Calculated properties

one Y atom on a free-standing octahedral (1T) HfSe2 monolayer missing one Se atom from its upper face (binding site reached from above the sheet) was studied in r2SCAN+rVV10, where its q_Bader(Y) equals 1.30 e, its r_min(Y–Se) equals 2.73 Å and its r_min(Y–Hf) equals 3.26 Å.

As on O's site in ZrO2 in Pca21 (on the 4a site with 3 Zr + 1 O neighbours at a mean 2.23 Å, in the growth that favours it most, with chemical potentials relative to the elements of -0.21 eV for As and -4.37 eV for O) was studied in r2SCAN with HSE06 band edges (remark: not checked against measurements), where its defect formation energy of the +3 charge state for EF at the valence band edge equals -3.41 eV, its defect formation energy of the +2 charge state for EF at the valence band edge equals -0.69 eV, its defect formation energy of the +1 charge state for EF at the valence band edge equals 1.78 eV, its defect formation energy of the 0 charge state for EF at the valence band edge equals 4.92 eV, its defect formation energy of the -1 charge state for EF at the valence band edge equals 8.15 eV and its formation energy for EF in the middle of the band gap equals 4.53 eV.

Within transition-state theory on rev-vdW-DF2//r2SCAN+rVV10, the reaction O-H* + IMe → O* and (IMe·H)* (IMe = 1,3-dimethylimidazol-2-ylidene) on amorphous SiO2 with 4.1 OH per nm² (1.45 nm² cell, gas at 10 Pa) (remark: this method missed its lab check on sticking probabilities; no saddle was found; one patch of a glass that a learned potential made; the reference surface relaxed to a lower form; the slab has a lower form) is found to have a log10 of the forward rate per site in s⁻¹ at 250 °C, ignoring the reverse reaction of 4.4.

Within r2SCAN-D4//PBE0-D3(BJ), the gas-phase reaction SiF3(NEt2) → SiF3(NHEt) + C2H4 (remark: not checked against measurements) is found to have an enthalpy change of the reaction at 298 K of 77.4 kJ/mol.

Within DFT (r2SCAN), the silicon-vacancy pair (SiHf–VO) in monoclinic HfO2 (net charge +2, O site (CN = 3) + O site (CN = 4), symmetry C1) is found to have an average Si–O bond length over 4 bonds to the defect Si of 1.682 Å and a total spin moment m_spin of 0 Bohr magnetons.

Within r2SCAN+rVV10, a wurtzite-type Al0.67Sc0.33N(0001) capacitor with Si-terminated CoSi2(111) electrodes at zero bias (8 cation planes thick, ordered alloy with zigzag chains of the rarer cation, fluorite-type CoSi2 strained to fit the film, abrupt single-domain model, polarized from bottom to top, with one N moved from the film's outermost layer into the electrode at the top interface, one per 83 Å², neutral cell, planes counted from the interface that the polarization points away from) (remark: not checked against measurements; an electrode reconstructed) is found to have a g(EF) for cation layer 7 of 0.0089 per eV per cation and a g(EF) for cation layer 8 of 0.058 per eV per cation.

Al-terminated θ-CuAl2(100) under a thin melt-quenched SiO2 layer (coverage 39 atoms/nm², average of 2 configurations, as-cut spacing of 1.09 Å between the top substrate layer and the next (Al) layer, 115 Å² surface cell) was studied in PBEsol + Boltzmann transport (remark: the same calculation in r2SCAN missed its lab check on pure metals; a learned potential made the layer; the bare face reconstructs in this cell), where its diffuse scattering fraction 1 - p (0 for specular scattering) equals 0.816, its thickness-normalized surface resistivity contribution, Δρ·t per surface, thick film, current-direction average equals 11.54 μΩ cm nm, its (ρ − ρ_bulk)·d per surface of a thick film, current parallel to [001] equals 10.12 μΩ cm nm and its (ρ − ρ_bulk)·d per surface of a thick film, current parallel to [010] equals 12.95 μΩ cm nm.

Within DFT (r2SCAN), a Ga atom (neighbours O at 1.84, 1.85, 1.89 and 1.97 Å; nearest metal In at 3.15 Å; 7.52 Å from the defect) at an O vacancy (charge +1; the missing O was bonded to 1 In, 1 Ga and 1 Zn; nearest metals Zn at 2.1 Å, In at 2.4 Å, Ga at 2.4 Å, Ga at 2.6 Å and Zn at 3.2 Å) in amorphous In-Ga-Zn oxide (In:Ga:Zn = 3:2:1) (remark: a learned potential made the glass; this form is never the stable one in HSE06) is found to have a s contribution to the local spin moment in the PAW sphere of 0.004 electrons, a p contribution to the atom's net spin in its projector augmented-wave (PAW) sphere of 0.005 electrons and a nd↑ − nd↓ in the atom's PAW sphere of 0.001 electrons.